{"compound": "hexagonal YRh3Sn2", "space_group": "P6mm, hexagonal", "system": "neutral Rh vacancy, vs. pure elements, 36 atoms/cell", "method": "DFT-HSE06", "remark": "doubtful: it includes the strain energy of another functional's geometry", "formation enthalpy [eV]": 1.97}